First-principles data

crystal  system  theory  remark  result
the gas-phase reaction Ir(acac)(cod) + NH3 → Ir(NH2)(cod) + Hacac  acac: acetylacetonato, cod: 1,5-cyclooctadiene  ωB97M(2)//PBE0-D3(BJ)  not checked against measurements; a species has a lower, rearranged form  reaction enthalpy at 298 K 192.1 kJ/mol
gas-phase reaction AlCl2(NEtMe) → AlHCl2 + MeN=CHMe  -  CCSD(T)//PBE0-D3(BJ)  not checked against measurements  reaction enthalpy at 298 K 163.7 kJ/mol
the gas-phase reaction WO2F2 → WO2F + F  -  optB88-vdW//PBE0-D3(BJ)  -  reaction enthalpy at 298 K 606.6 kJ/mol
the gas-phase reaction Al(dmap)Cl2 → Al(dmap)Cl + Cl  dmap: 1-dimethylamino-2-propoxide  RPBE//PBE0-D3(BJ)  not checked against measurements  reaction enthalpy at 298 K 475.4 kJ/mol
gas-phase silylation Mo(CH2CHCH2)Cp(CO)2 + SiH4 → Mo(CH2CHCH2)(SiH3)(CO)2 + CpH  -  ωB97M-V//ωB97X-D3(BJ) (ωB97X-V for some structures)  not checked against measurements  reaction enthalpy at 298 K 235.9 kJ/mol; Gibbs energy of reaction at 100 °C and 1 bar 215.2 kJ/mol; Gibbs energy of reaction at 200 °C and 1 bar 209.5 kJ/mol; Gibbs energy of reaction at 300 °C and 1 bar 203.6 kJ/mol; Gibbs energy of reaction at 400 °C and 1 bar 197.7 kJ/mol
gas-phase reaction PtF5 → PtF4 + F  -  r2SCAN+rVV10//PBE0-D3(BJ)  not checked against measurements; spin-orbit coupling is treated only roughly  reaction enthalpy at 298 K 156.6 kJ/mol
the gas-phase reaction InEt3 + HF → InEt2F + C2H6  -  r2SCAN-D4//PBE0-D3(BJ)  not checked against measurements  reaction enthalpy at 298 K -138.3 kJ/mol
gas-phase protolysis Ru(CH3)Cp(CO)2 + N2H4 → Ru(NH2NH)Cp(CO)2 + CH4  -  PBE0-D3(BJ)//ωB97X-D3(BJ)  the same calculation in ωB97M-V missed its lab check on transition metals' reaction enthalpies  reaction enthalpy at 298 K 2.3 kJ/mol